First-principles data

* InSb (F-43m) with Se on 3.12% of the Sb sites (4.5×10²⁰ cm⁻³), periodic array of neutral dopants, at the undoped r2SCAN+rVV10 lattice, no spin-orbit coupling: r²SCAN (remark: not checked against measurements; the doped cell's gap is inverted) shift of the valence band edge on doping (aligned at the host's cores) -0.067 eV, spectral weight kept by the valence band edge 97 %, share of the valence band edge on Se 1.1 %, shift of the conduction band edge on doping (aligned at the host's cores) -0.173 eV, spectral weight kept by the conduction band edge 90 %, share of the conduction band edge on Se 1.8 %
* bare (111)-oriented gold surface, ordered monolayer of the carboxylic acid C7H6O2 (R-COOH → RCOO* + ½ H2, R = phenyl), packing density 3.43 molecules/nm², 1 per supercell: r2SCAN+rVV10 on rev-vdW-DF2 geometries (remark: not checked against measurements; without the herringbone reconstruction) reaction energy per molecule (from the uncoated surface and the gas, negative if favourable) -0.02 eV, work function of the uncoated surface 5.28 eV
* the reaction H2O2* → 2 OH* on Rh(111) precovered with 3.0 PF3 per nm², 1.01 nm² cell: rev-vdW-DF2 (remark: not checked against measurements) reaction energy (each species adsorbed separately) -2.81 eV
* Ga on As's site near the interface of Al2O3 on cation-terminated In0.5Ga0.5As(001), 4.7 Å into the In0.5Ga0.5As from interface 2, the lower cation-terminated (001) face of In0.5Ga0.5As against Al2O3, at a site bonded to 2 Ga + 2 In, Fermi level at the VBM of In0.5Ga0.5As, against α-Ga and grey As: HISS (remark: one site in one model; a hybrid's energy for a metal is a doubtful reference; not checked against measurements) formation energy (charge +1) 2.34 eV, formation energy (charge -1) 2.92 eV, formation energy (charge -2) 3.80 eV
* diamond-cubic germanium (Fd3̄m, No. 227), point defect Mo(Ge), lowest-energy structure taken separately for each charge: r²SCAN relaxation volume (charge 0) 5.0 Å³, slope of the formation energy with tensile biaxial strain in the (001) plane (charge 0) -29 meV/%, slope of the formation energy with tensile strain under uniaxial stress along [110] (charge 0) -14 meV/%
* Ru₅₄W₃₆C₁₀ (amorphous), melt-quenched, frozen ions: r2SCAN + Kubo-Greenwood on PBEsol geometries (remark: this method missed its lab check on glasses; a learned potential made the glass) residual resistivity 128 μΩ cm
* non-crystalline Zr₂Al₂O₇, one N2 molecule: transition-state theory on PBE0-D3(BJ) on r2SCAN+rVV10 geometries (remark: not checked against measurements; a learned potential made the glass; for the intact gas, which may also react with the glass; uncertain by an order of magnitude or more; a real film may be far more permeable; in some cells the gas is partly an ion, which semilocal DFT favours, or one of the path's saddles is unconfirmed, so the barrier may be too low, or a lower path may be missing, or the barrier is only a lower bound for its path) log10 of the permeability in mol/(m s Pa) (dilute gas, 25 °C, median over 5 cells) -103.1, log10 of the permeability in mol/(m s Pa) (dilute gas, 200 °C, median over 5 cells) -70.8, log10 of the permeability in mol/(m s Pa) (dilute gas, 400 °C, median over 5 cells) -54.4
* intermediate in the aqueous cleavage of the Si-Br bond of Si(SiH3)3-Br (a cluster model of silicon after a halogen's etch) by acid hydrolysis with H3O⁺, 4 further explicit waters, etchant at 1 mol/L, associative path; at this point: adduct: ωB97M-V/SMD//B3LYP-D4 Si-Br Wiberg bond order (bond to the leaving group) 0.35, intrinsic atomic orbital charge on the central Si 0.29 e, intrinsic atomic orbital charge on the leaving Br -0.63 e, Si-O Wiberg bond order (new bond) 0.40
* near-interface Ge dangling-bond defect backed by one Ge and two O in GeO₂ on Ge(001) (model 2), 1.1 Å into the amorphous GeO2 from interface 1, total charge 0, reaction: Ge-H + H′2 → Ge-H′ + HH′: r²SCAN (remark: one path at one site in one model; not checked against measurements) forward barrier 2.72 eV, reverse barrier 2.25 eV, reaction energy (final less initial state) 0.47 eV
* Si₀.₅Ge₀.₅(100)(2×1) with two Cl per dimer (one on each atom), etch step (*Si)GeCl3 + Cl2(g) → *SiCl + GeCl4(g) (Cl2 breaking the last Ge-Si back bond; once the site has reacted with 2 Cl2), at the Ge that starts bonded to Cl at 2.18, Cl at 2.18, Cl at 2.19, Cl at 2.77 and Si at 2.53 Å, whose 2.53 Å bond breaks, 1.22 nm² cell: HSE06-D3(BJ)//r2SCAN+rVV10 (remark: not checked against measurements; includes the strain of a crowded layer; may include the relief of strain in an etched pit; one random arrangement of the alloy) reaction energy (from the separated reactants to the separated products) -3.62 eV
* monoclinic hafnia (P2₁/c, No. 14), Fᵢ–Nb(Hf) center, charge -2, spin 1, about C1 symmetry, nucleus: Nb with 7 O at 2.07 to 2.33 Å, part of the defect and with the most spin: HSE (remark: transition-metal guests' couplings missed their lab check; the orbital term is left out, and may be large) axial ⁹³Nb hyperfine coupling b (A∥ = a + 2b) 18.9 MHz
* beta-gallium(III) oxide, Sn(Ga)–Li(Ga) center, charge +1, spin 1, on the Ga site with 4 O at a mean 1.84 Å and the Ga site with 6 O at a mean 2.00 Å, about Cs symmetry, nucleus: Sn with 6 O at 2.01 to 2.12 Å, part of the defect, 4.49 Å from the atom with the most spin: DD-PBE0 on HSE06 geometries (remark: the isotropic part lacks core polarization) isotropic ¹¹⁹Sn hyperfine coupling a 3.90 MHz, axial ¹¹⁹Sn hyperfine coupling b (A∥ = a + 2b) -0.18 MHz